Computed values

crystal	space group	case	functional	result
rhombohedral Al<sub>4</sub>AsBi<sub>6</sub>In<sub>3</sub>	R3m	+1.6% strain along [0001], no Poisson relaxation	GAM	strain energy E<sub>s</sub> 1.645 meV/atom; uniaxial stress (tension positive) 0.906 GPa
hexagonal HfScY<sub>2</sub>Zn<sub>12</sub>	P-6m2	-	WC	DOS within ~0.4 eV of E<sub>F</sub> 0.459 states/eV per atom
cubic BiO<sub>6</sub>Pb<sub>2</sub>Sc	Fm-3m	lattice fixed to that of Pb<sub>2</sub>ScNbO<sub>6</sub>	DD-RSH-CAM	computed smallest valence-to-conduction band gap at the same k-point 4.744 eV
epsilon-Cu<sub>3</sub>Sn	Pmmn	+2.4% strain along [010], no Poisson relaxation	r2SCAN meta-GGA	avg. NN distance r<sub>NN</sub> 2.627 angstrom; minimum distance from Cu to its nearest neighbors 2.595 angstrom; d<sub>max</sub> from Cu to its first coordination shell 2.998 angstrom